Task: estimate the G0W0 from r2SCAN, before the exciton result for quartz-type boron orthophosphate (P3_121).
Answer: calculated E_g (G0W0, no excitonic correction) 11.07 eV